Calculations on NbNiO₄ (No. 109) with PBEsol (remark: doubtful) yield an electron band mass of 2.25 m_e.